Calculations on the reaction O-H* + O-GaEt2* → (O)2GaEt* + C2H6 (later ligand exchange; following O-H* + GaEt3 → O-GaEt2* + C2H6; the grafted Ga is bonded to one O and one OH of the surface) on amorphous SiO$_2$ with an areal OH density of 4.1 groups/nm² (A = 1.45 nm² per surface cell) with transition-state theory on ωB97M-V//r²SCAN+rVV10 with a CCSD(T) cluster correction (remark: r2SCAN+rVV10 missed its lab check on barriers; one patch of a glass that a learned potential made) yield a log10(k/s⁻¹) at 100 °C of -2.7, a log10(k/s⁻¹) at 200 °C of 0.5, a log10(k/s⁻¹) at 300 °C of 2.6 and a log10(k/s⁻¹) at 400 °C of 4.0.
With transition-state theory on rev-vdW-DF2//r²SCAN+rVV10, we obtain for the reaction SiH2CH3* + H* → SiH2* + CH4(g) (elimination from an adsorbed fragment; the group's CH3 leaves with the other site's H) at two bonded surface atoms (Ge-SiH2CH3 and Ge-H) on otherwise H-terminated Si(110) (in-plane supercell area of 1.25 nm²) (remark: not checked against measurements) a log10 of the rate constant of crossing the barrier in s⁻¹ (from the start of the path, 400 °C) of -3.8, a log10 of the rate constant of crossing the barrier in s⁻¹ (from the start of the path, 600 °C) of 0.2, a log10 of the rate constant of crossing the barrier in s⁻¹ (from the start of the path, 800 °C) of 2.7 and a log10 of the rate constant of crossing the barrier in s⁻¹ (from the start of the path, 1000 °C) of 4.4.